First-principles data

When Fe on Ga's site next to interstitial N in wurtzite GaN (space group P63mc) (charge +2, spin 2, about C1 symmetry, nucleus: Ga with 4 N at 1.93 to 1.97 Å, 3.19 Å from the atom with the most spin) is calculated with HSE06 (remark: may be spin-contaminated; the isotropic part lacks core polarization), the A_iso(⁶⁹Ga) is 8.40 MHz and the ⁶⁹Ga anisotropic hyperfine parameter b (A∥ = a + 2b) is 1.25 MHz.